1. tetragonal magnesium fluoride (P4₂/mnm, tetragonal), rutile type, shear system (001)[010], other stress components held at zero: r²SCAN Mg-F bond length (most elongated bond of this type) under a shear strain of 17.5% 1.988 Å, Mg-F bond length (most elongated bond of this type) under a shear strain of 21% 1.996 Å, Mg-F bond length (most elongated bond of this type) under a shear strain of 24.5% 2.007 Å, Mg-F bond length (most elongated bond of this type) under a shear strain of 28% 2.024 Å, Mg-F bond length (most elongated bond of this type) under a shear strain of 31.5% 2.047 Å, Mg-F bond length (most elongated bond of this type) under a shear strain of 33.2% 2.071 Å